Calculated properties

Compound; System; Theory; Remark; Result
wurtzite AlN alloyed with Be and Ge at 8.33% and 8.33% of the cation sites, respectively; stress-free, one quasi-random Al40Be4Ge4N48 cell; HSE06 on r2SCAN+rVV10 geometries; this method missed its lab check; calculated band-gap energy (counting any defect levels) 4.71 eV
antipolar orthorhombic Pbca HfO₂ with cation fractions of 6.25% aluminum and 6.25% phosphorus; stress-free, one quasi-random Hf28Al2P2O64 cell; r2SCAN; not checked against measurements; calculated band-gap energy (counting any defect levels) 4.35 eV
antipolar orthorhombic (Pbca) ZrO2 with La on 6.25% of the cation sites and V on 6.25% of the cation sites; stress-free, one quasi-random Zr28La2V2O64 cell; HSE06 on r2SCAN+rVV10 geometries; not checked against measurements; calculated band-gap energy (counting any defect levels) 3.03 eV
bilayer of HfSSe (S-Hf-Se from the bottom) in AbC AcB stacking; sites lettered from the bottom, anions in capitals; r2SCAN+rVV10; not checked against measurements; calculated band-gap energy 1.09 eV
Zn-Si co-doped h-BN-like Al₀.₆₇Sc₀.₃₃N (2.08% Zn, 2.08% Si of cation sites), constrained to be planar; stress-free, one quasi-random Al30Sc16SiZnN48 cell; PBEsol; the same calculation in HSE06 missed its lab check; calculated band-gap energy (counting any defect levels) 1.67 eV
wurtzite MgO:Zn with 2 Zn on the Mg sublattice, 16 formula units per cell; one quasi-random cell, stress-free, space group P2/m; HSE06 on r2SCAN+rVV10 geometries; "not checked against measurements; the wurtzite cell's phonons weren't tested"; calculated band-gap energy 4.68 eV
N,H-codoped polar orthorhombic HfO₂ (Pca2_1) with N on 3.12% and H on 3.12% of the anion sites; stress-free, Hf32O60N2H2 cell, uniform polarization reversal through the tetragonal structure; HSE06 on r2SCAN+rVV10 geometries; -; calculated band-gap energy (at the transition state) 5.77 eV
P21/c monoclinic phase of ZrO₂ with Ca dopants on 3.12% of cation sites and W co-dopants on 3.12%; stress-free, one quasi-random Zr30CaWO64 cell; HSE06 on r2SCAN+rVV10 geometries; not checked against measurements; calculated band-gap energy (counting any defect levels) 3.84 eV
polar orthorhombic (Pca21) HfO2 with Y on 6.25% of the cation sites and Ta on 6.25% of the cation sites; (001) film at 0% biaxial strain, one quasi-random Hf28Y2Ta2O64 cell, uniform polarization reversal through the tetragonal structure; HSE06 on r2SCAN+rVV10 geometries; -; calculated band-gap energy (at the transition state) 5.58 eV
a bilayer of ZrSSe (Se-Zr-S from the bottom) on SnSe2 in AbC BaC stacking; sites lettered from the bottom, anions in capitals, strained to a common lattice; HSE06 on r2SCAN+rVV10 geometries; not checked against measurements; calculated band-gap energy 1.41 eV
layered hexagonal (held flat) AlN with Mg on 12.5% of the cation sites and Zr on 12.5% of the cation sites, with the dopants filling whole columns along c; stress-free, Al36Mg6Zr6N48 cell; PBEsol; the same calculation in HSE06 missed its lab check; calculated band-gap energy (counting any defect levels) 1.90 eV
polar Pca2₁ Hf₀.₅Zr₀.₅O₂ containing Zn on 3.12% of cation sites together with compensating O-site vacancies on 1.56% of O sites; clamped to the polar phase's (111) plane at +2% biaxial strain, in its own lowest orientation, one quasi-random Zr16Hf15ZnO63 cell; HSE06 on r2SCAN+rVV10 geometries; not checked against measurements; calculated band-gap energy (counting any defect levels) 5.12 eV
Be-Ti co-doped h-BN-like AlN (4.17% Be, 4.17% Ti of cation sites), constrained to be planar; stress-free, one quasi-random Al44Be2Ti2N48 cell; LDA; the same calculation in HSE06 missed its lab check; calculated band-gap energy (counting any defect levels) 1.75 eV
Pb-alloyed RP Sr₅Ti₄O₁₃ (1 Sr → Pb per 2 f.u.); stress-free, space group P1; DD-PBE0 on r2SCAN+rVV10 geometries; not checked against measurements; calculated band-gap energy 2.66 eV
BaTiO₃ perovskite with 4 Ba→K and 4 Ti→Ta substitutions per 8 formula units; one quasi-random cell, stress-free, space group Cc; DD-PBE0 on r2SCAN+rVV10 geometries; not checked against measurements; calculated band-gap energy 3.60 eV
ZrO₂ with the monoclinic P21/c structure, Sc acceptors on 12.5% of the cation sublattice, O-site vacancies (3.12%) providing charge compensation; clamped to the polar phase's (001) plane at +2% biaxial strain, in its own lowest orientation, one quasi-random Zr28Sc4O62 cell; PBEsol; not checked against measurements; calculated band-gap energy (counting any defect levels) 3.42 eV